hybrid DFT (HSE06) gives triclinic Al1 As2 In5 P4 in P1 (+0.5% isotropic strain within the (010) plane) a computed band-gap energy of 1.45 eV.